First-principles data

- AgLaO3 in Pm-3m: LAK density of states N(E) averaged over approximately EF ± 0.2 eV 0.163 states/eV per atom
- hcp Nb in P63/mmc: RPBE density of states N(E) averaged over approximately EF ± 0.2 eV 1.434 states/eV per atom, average band velocity magnitude at EF 4.744 10⁵ m/s
- MoO6Te, freestanding sheet, at the lattice parameters of WMoO6: DFT (PBEsol) density of states N(E) averaged over approximately EF ± 0.2 eV 0.151 states/eV per atom
- CMo3 in Cmcm, P = 6 GPa: DFT (PBE) density of states N(E) averaged over approximately EF ± 0.2 eV 0.651 states/eV per atom
- N2TaV in P3m1: DFT (PBE) density of states N(E) averaged over approximately EF ± 0.2 eV 0.465 states/eV per atom
- Sc2PI3 in P4/mmm: DFT (PBE) density of states N(E) averaged over approximately EF ± 0.2 eV 0.456 states/eV per atom, polycrystalline shear modulus in the Voigt-Reuss-Hill approximation 26.98 GPa, E_Hill 67.50 GPa, C11 98.53 GPa, C12 23.93 GPa, C13 9.33 GPa
- AsInNiZn in P3m1: r2SCAN meta-GGA density of states N(E) averaged over approximately EF ± 0.2 eV 0.416 states/eV per atom, average band velocity magnitude at EF 6.697 10⁵ m/s
- GeMn5NiSn in Amm2, ε = -1.5% along [001], all other strain components zero: r2SCAN meta-GGA density of states N(E) averaged over approximately EF ± 0.2 eV 0.705 states/eV per atom, spin polarization P close to the Fermi level -30.57 %, max. atomic spin moment ms 3.211 μ_B
- Zr2HfTaGe4 in Pmmm, -1% biaxial strain in the (010) plane: optB88-vdW density of states N(E) averaged over approximately EF ± 0.2 eV 0.435 states/eV per atom
- B4Cr3 in Immm, +2% biaxial strain parallel to (001): r²SCAN+rVV10 density of states N(E) averaged over approximately EF ± 0.2 eV 0.683 states/eV per atom
- HfNbSi4Ti2 in Pmmm: DFT (PBE) density of states N(E) averaged over approximately EF ± 0.2 eV 0.548 states/eV per atom
- Hf2S2SeTe in P3m1: DFT-LDA density of states N(E) averaged over approximately EF ± 0.2 eV 0.332 states/eV per atom
- rock-salt TiN in Fm-3m, +2% biaxial strain in the (110) plane: DFT (PBEsol) density of states N(E) averaged over approximately EF ± 0.2 eV 0.419 states/eV per atom, average band velocity magnitude at EF 7.028 10⁵ m/s, strain energy 13.52 meV/atom, mean in-plane stress σ∥ (positive = tensile) 11.60 GPa
- CuCo2AlO4 in C2/m: DFT (PBE) density of states N(E) averaged over approximately EF ± 0.2 eV 0.301 states/eV per atom
- Au2CdSnTe4 in I-42m, at 1 GPa: DFT (PBE) density of states N(E) averaged over approximately EF ± 0.2 eV 0.115 states/eV per atom
- Co6TaW in P4/mmm, -3.6% biaxial strain parallel to (001): DFT (PBEsol) density of states N(E) averaged over approximately EF ± 0.2 eV 1.002 states/eV per atom, strain energy 48.72 meV/atom, mean in-plane stress σ∥ (positive = tensile) -19.82 GPa
- cubic Laves phase CaIr2: rSCAN density of states N(E) averaged over approximately EF ± 0.2 eV 0.916 states/eV per atom
- NbSeTe, freestanding sheet: DFT (PBE) density of states N(E) averaged over approximately EF ± 0.2 eV 0.694 states/eV per atom
- AgLi in P3m1, ε = +3% along [11-20], all other strain components zero: SCAN density of states N(E) averaged over approximately EF ± 0.2 eV 0.329 states/eV per atom, average band velocity magnitude at EF 10.04 10⁵ m/s
- MoReSe4, sheet, +0.5% biaxial strain in its plane: r2SCAN meta-GGA density of states N(E) averaged over approximately EF ± 0.2 eV 0.406 states/eV per atom
- Al3Cu2In in Fmm2: DFT-LDA density of states N(E) averaged over approximately EF ± 0.2 eV 0.346 states/eV per atom
- delta-AuSn, +3% biaxial strain parallel to (10-10): r2SCAN meta-GGA density of states N(E) averaged over approximately EF ± 0.2 eV 0.327 states/eV per atom, average band velocity magnitude at EF 11.48 10⁵ m/s, mean in-plane stress σ∥ (positive = tensile) 2.543 GPa
- vanadium phosphide in Fm-3m: RPBE (remark: doubtful) density of states N(E) averaged over approximately EF ± 0.2 eV 1.144 states/eV per atom, average band velocity magnitude at EF 3.873 10⁵ m/s
- CoFe2Ni in P4/mmm, +1% biaxial strain parallel to (100): DFT (PBEsol) density of states N(E) averaged over approximately EF ± 0.2 eV 1.198 states/eV per atom, average band velocity magnitude at EF 2.275 10⁵ m/s, spin polarization P close to the Fermi level -76.02 %, max. atomic spin moment ms 2.667 μ_B, strain energy 0.073 meV/atom, mean in-plane stress σ∥ (positive = tensile) 0.108 GPa